SnZnSe2, sheet by HSE06@PBE (remark: doubtful) => ionization potential 5.87 eV